DFT results

Zn in place of one Si atom in the top plane of the Si-terminated ZrSi2(021) surface, axes c < a < b by BEEF-vdW on rescaled rev-vdW-DF2 geometries (remark: the same calculation in rev-vdW-DF2 missed its lab check on pure metals; metastable, as the impurity lies lower away from the site) → substitution energy E$_{sub}$ (Zn on the Si site, elemental solid reference states) 0.38 eV, segregation energy ΔE$_{seg}$ referenced to a like site 5.6 Å beneath the surface (negative values favour this site) -0.37 eV
substitutional Nb on the Ni site in amorphous Ni$_{50}$Ta$_{50}$, site-averaged by RPBE on r2SCAN geometries (remark: not checked against measurements; a learned potential made the glass; only 2 sites gave a value) → E$_f$ of the substitutional defect relative to bulk Nb and bulk Ni 1.04 eV
Sc_Si defect 0.6 Å beneath the Co/Si-terminated (100) surface of CoSi by rev-vdW-DF2 (remark: this method missed its lab check on pure metals; the clean slab may be magnetic) → substitution energy E$_{sub}$ (Sc on the Si site, elemental solid reference states) -0.10 eV
K on Ta's site in amorphous Cu50Ta50, mean over sites by PBEsol on r2SCAN geometries (remark: not checked against measurements; a learned potential made the glass; only 2 sites gave a value) → E$_f$ of the substitutional defect relative to bulk K and bulk Ta 4.76 eV
Sb in place of one Ni atom 4.3 Å below the Al-terminated NiAl(100) surface by rev-vdW-DF2 (remark: this method missed its lab check on pure metals; the clean slab may be magnetic) → substitutional formation energy E$_f$ (μ_Sb from gaseous SbH$_3$ minus 3/2 H$_2$, μ_Ni from ferromagnetic solid Ni) 2.54 eV
substitutional Y on the W site in amorphous W$_{39}$Si$_{23}$N$_{38}$, site-averaged by RPBE on r2SCAN geometries (remark: not checked against measurements; a learned potential made the glass) → E$_f$ of the substitutional defect relative to bulk Y and bulk W -1.29 eV
substitutional W on the Ni site in amorphous Ni$_{55}$W$_{45}$, site-averaged by DFT-r2SCAN (remark: not checked against measurements; a learned potential made the glass) → E$_f$ of the substitutional defect relative to bulk W and bulk Ni 0.69 eV
Al-terminated RuAl(100) with one Al atom in the surface plane replaced by Sc by BEEF-vdW on rescaled rev-vdW-DF2 geometries (remark: the same calculation in rev-vdW-DF2 missed its lab check on pure metals) → substitution energy E$_{sub}$ (Sc on the Al site, elemental solid reference states) -0.53 eV, segregation energy ΔE$_{seg}$ referenced to a like site 5.8 Å beneath the surface (negative values favour this site) -0.77 eV
Sb_Mo defect 3.0 Å below the Mo(100) surface by rev-vdW-DF2 (remark: this method missed its lab check on pure metals) → energy change on replacing one molybdenum atom with antimony drawn from gaseous SbH$_3$ less 3/2 H$_2$, the removed atom going to solid molybdenum -0.77 eV, segregation energy ΔE$_{seg}$ referenced to a like site 4.6 Å beneath the surface (negative values favour this site) -0.48 eV
Bi on W's site in amorphous W36Si14N50, mean over sites by PBEsol on r2SCAN geometries (remark: not checked against measurements; a learned potential made the glass) → E$_f$ of the substitutional defect relative to bulk Bi and bulk W 2.49 eV
Cu in place of one Ti atom 5.1 Å below the Si/Ti-terminated Ti5Si3(0001) surface by rev-vdW-DF2 (remark: this method missed its lab check on pure metals) → substitution energy E$_{sub}$ (Cu on the Ti site, elemental solid reference states) 1.89 eV
Ga in place of one Sc atom 2.6 Å below the Sc-terminated ScSi(010) surface, axes c < a < b by rev-vdW-DF2 (remark: this method missed its lab check on pure metals; run without spin, though it may be magnetic) → energy change on replacing one scandium atom with gallium drawn from gaseous GaH$_3$ less 3/2 H$_2$, the removed atom going to solid scandium 1.30 eV
substitutional P on the Ru site in amorphous Ru$_{50}$Ta$_{50}$, site-averaged by RPBE on r2SCAN geometries (remark: not checked against measurements; a learned potential made the glass; only 2 sites gave a value) → E$_f$ of the substitutional defect relative to bulk P and bulk Ru -0.94 eV
Sn_Ti defect 4.5 Å below the Ti(0001) surface by r2SCAN+rVV10 on rescaled rev-vdW-DF2 geometries (remark: the same calculation in rev-vdW-DF2 missed its lab check on pure metals; magnetic, but relaxed without spin) → substitutional defect formation energy with chemical potentials from solid α-Sn and solid Ti -1.24 eV
single H-for-W substitution 3.1 Å under the terminating Si plane of tetragonal WSi$_2$(112), H in a side position in the vacancy, including vacancy formation by BEEF-vdW on rescaled rev-vdW-DF2 geometries (remark: the same calculation in rev-vdW-DF2 missed its lab check on pure metals) → substitution energy of H for W, H from gaseous ½ H$_2$, W returned to solid W 3.10 eV, segregation energy ΔE$_{seg}$ referenced to a like site 5.1 Å beneath the surface (negative values favour this site) -0.53 eV
Mo-substituted C54-TiSi$_2$(131) (one Ti site, 2.8 Å below the Si/Ti-terminated surface), indexed with a < b < c by r2SCAN+rVV10 on rescaled rev-vdW-DF2 geometries (remark: the same calculation in rev-vdW-DF2 missed its lab check on pure metals) → substitution energy E$_{sub}$ (Mo on the Ti site, elemental solid reference states) 0.25 eV, segregation energy ΔE$_{seg}$ referenced to a like site 4.6 Å beneath the surface (negative values favour this site) 0.07 eV
Ni(100) (FM state) with Ta on one Ni site 5.2 Å deep by rev-vdW-DF2 (remark: this method missed its lab check on pure metals) → substitution energy ΔE$_{sub}$ (Ta source: solid Ta, Ni sink: bulk ferromagnetic Ni) -1.01 eV
Sc in place of one W atom 4.6 Å below the W(100) surface by RPBE on rescaled rev-vdW-DF2 geometries (remark: the same calculation in rev-vdW-DF2 missed its lab check on pure metals) → substitution energy E$_{sub}$ (Sc on the W site, elemental solid reference states) 0.78 eV
Nb in place of one Cu atom in the top plane of the Cu(111) surface by BEEF-vdW on rescaled rev-vdW-DF2 geometries (remark: the same calculation in rev-vdW-DF2 missed its lab check on pure metals) → substitution energy E$_{sub}$ (Nb on the Cu site, elemental solid reference states) 1.70 eV, segregation energy ΔE$_{seg}$ referenced to a like site 4.1 Å beneath the surface (negative values favour this site) 0.45 eV
Nb in place of one Ti atom 4.2 Å below the TiN(100) surface by r2SCAN+rVV10 on rescaled rev-vdW-DF2 geometries (remark: the same calculation in rev-vdW-DF2 missed its lab check on pure metals; run without spin, though it may be magnetic) → substitution energy E$_{sub}$ (Nb on the Ti site, elemental solid reference states) 1.66 eV
substitutional Sn on the Ru site in amorphous Ru$_{80}$P$_{20}$, site-averaged by RPBE on r2SCAN geometries (remark: not checked against measurements; a learned potential made the glass) → E$_f$ of the substitutional defect relative to bulk Sn and bulk Ru 0.11 eV
substitutional Re on the Ta site in amorphous Ta$_{39}$Al$_{14}$N$_{47}$, site-averaged by PBEsol on r2SCAN geometries (remark: not checked against measurements; a learned potential made the glass) → E$_f$ of the substitutional defect relative to bulk Re and bulk Ta 2.20 eV
Ir_Si defect 0.6 Å beneath the Ni-terminated (100) surface of δ-Ni$_2$Si, lattice constants ordered b < a < c by r2SCAN+rVV10 on rescaled rev-vdW-DF2 geometries (remark: the same calculation in rev-vdW-DF2 missed its lab check on pure metals; the clean slab may be magnetic) → substitution energy E$_{sub}$ (Ir on the Si site, elemental solid reference states) 2.56 eV
substitutional Zr at a top-layer Co site of the Co/Si-terminated CoSi$_2$(110) surface, off-site relaxation of Zr by rev-vdW-DF2 (remark: this method missed its lab check on pure metals) → substitution energy ΔE$_{sub}$ (Zr source: solid Zr, Co sink: bulk ferromagnetic Co) 0.10 eV, segregation energy ΔE$_{seg}$ referenced to a like site 3.8 Å beneath the surface (negative values favour this site) -2.05 eV